Calculated properties

[r²SCAN+rVV10] TiN(111), with a full layer of NH in the places of the next N, etch step *NH + HBr(g) → Br (held as an anion, near the surface but with no covalent bond to it) + *NH-H (HBr splitting its H-Br bond), surface area of 0.93 nm² per cell: N-H distance of the newly formed bond in the product = 1.05 Å
[r²SCAN ΔSCF on r²SCAN+rVV10 geometries] adsorbate-free Mo (110) facet, Mo atom (in C5MoO5; bonded to 5 C, and to 2 Mo of the surface) of the adsorbed product of the step Mo(CO)6 → Mo(CO)5* + CO*, adsorbate coverage of 0.89 per nm² (remark: its lab check passed, but had no case like this; the product may have lower forms; less sure for a transition metal in a compound): Mo 3d5/2 core-level binding energy (CLBE, Fermi-level reference, aligned to one measured peak) = 227.79 eV, Mo 3d5/2 core-level shift with respect to the substrate line = -0.10 eV, Mo 3d5/2 initial-state shift vs. the substrate line = -0.30 eV, final-state contribution to the Mo 3d5/2 core-level shift relative to the substrate peak = 0.20 eV
[ωB97M-V//ωB97X-D3(BJ)] gaseous AlMeBr⁻, anion of: bromo(methyl)aluminium: ground state multiplicity M = 1
[r²SCAN+rVV10 on rescaled rev-vdW-DF2 geometries] Ni-terminated δ-Ni2Si(100) with W substituted for one Ni atom 3.8 Å below the surface, crystal axes b, a, c in order of increasing length (remark: the same calculation in rev-vdW-DF2 missed its lab check on pure metals; the clean slab may be magnetic): substitution energy ΔE_sub (W source: solid W, Ni sink: bulk ferromagnetic Ni) = 1.98 eV
[PBEsol+SOC + Boltzmann transport] IrAl(110) surface (CsCl prototype) with one nitrogen adatom per simulation cell, 101 Å² surface supercell (remark: the same calculation in r2SCAN missed its lab check on pure metals; a wider cell would probably scatter more): 1 - p (0 for a specular surface) = 0.315, surface-scattering contribution to the resistivity–thickness product per surface, thick-film limit, averaged over current directions = 13.68 μΩ cm nm, resistivity increase due to surface scattering times film thickness, per surface, for thick films carrying current along [001] = 8.82 μΩ cm nm, resistivity increase due to surface scattering times film thickness, per surface, for thick films carrying current along [1-10] = 18.39 μΩ cm nm, σd (diffuse scattering, per defect) = 12.3 Å², excess ρ·t over the clean surface for a normalized defect density of 1 nm⁻² = 5.34 μΩ cm nm
[transition-state theory on HSE06-D3(BJ)//r²SCAN+rVV10] amorphous Si3N4 film surface with NH2 and NH site densities of 4.3 and 4.3 nm⁻², respectively, reaction N-H* + Hf(MeCp)2Me2 → N-Hf(MeCp)Me2* + MeCpH (Hf(MeCp)2Me2 = dimethylbis(methylcyclopentadienyl)hafnium), 2.33 nm² surface unit cell, gas-phase pressure of 10 Pa (remark: r2SCAN+rVV10 missed its lab check on sticking probabilities; its edge-sharing tetrahedra may be unusually reactive; one patch of a glass that a learned potential made; the slab has a lower form; with estimated vibrations): log10 of the rate constant from the adsorbed state in s⁻¹ at 250 °C = -6.5
[r²SCAN+rVV10] layered hexagonal GaN co-doped with 12.5 cat% Li and 12.5 cat% Nb, held flat, 0 GPa, Ga36Li6Nb6N48 quasirandom supercell, single configuration: mean Ga charge state from Bader partitioning, positive for electron loss = 1.68 e, mean Nb charge state from Bader partitioning, positive for electron loss = 2.39 e, mean Li charge state from Bader partitioning, positive for electron loss = 0.88 e, mean N charge state from Bader partitioning, positive for electron loss = -1.67 e
[r²SCAN+rVV10] (101) surface of α-cristobalite SiO2 with 4.9 NH2 groups per nm², band of the symmetric N-H stretch of weakly hydrogen-bonded NH2 bonded to Si (the lower in wavenumber of 2 such; 4 modes per cell) at the reacting site before the step N-H* + HfCl4 → N-HfCl3* + HCl, in-plane cell area of 1.6 nm² (remark: one of several forms of this termination): average length of the bonds undergoing the stretching vibration = 1.018 Å, longitudinal Cartesian force constant between the bonded atoms = 40.0 eV/Å², length of the H···N hydrogen bond = 2.44 Å
[r²SCAN] F on O's site in amorphous Ga-Zn oxide (Ga:Zn = 1:5), charge -1, as a fluoride ion, with two electrons trapped near it, with F bonded to Zn at 2.06 Å, Zn at 2.15 Å, Zn at 2.33 Å (remark: a learned potential made the glass; the ion has left its site, so it's more like an interstitial near a neutral vacancy): harmonic wavenumber of the highest localised defect vibration (host immobilised) = 300 cm⁻¹, q_Bader of that F = -0.81 e
[HSE06 on r²SCAN geometries] Fd-3m germanium host with aluminum impurities at 3.12% occupancy of the Ge site (1.4×10²¹ cm⁻³), regularly spaced neutral dopants, constrained to the pristine r2SCAN cell, no SO coupling, CBM assigned to the L point (remark: not checked against measurements): depth of the Fermi level below the VBM (pristine host, same hole density, compensating jellium) = 0.492 eV
[PBEsol on HSE06 geometries] wurtzite gallium nitride, germanium-for-nitrogen substitution, charge +2, spin 3/2, about C3v symmetry, nucleus: Ga with 3 N at 1.90 Å and 1 Ge at 2.39 Å, 2.39 Å from the atom with the most spin, mean of 3 alike (remark: the isotropic part lacks core polarization): gallium-69 contact hyperfine constant = -3.93 MHz, anisotropic part (A∥ − a_iso)/2 of the ⁶⁹Ga hyperfine interaction = 16.5 MHz
[PBEsol] Ca/Mo co-doped tetragonal ZrO2 (P42/nmc) with 3.12% Ca and 3.12% Mo on the cation sites, 0 GPa, Zr30CaMoO64 quasirandom supercell, single configuration (remark: the same calculation in r2SCAN+rVV10 missed its lab check): total energy relative to the ferroelectric orthorhombic phase (Pca21) = 5.0 meV per formula unit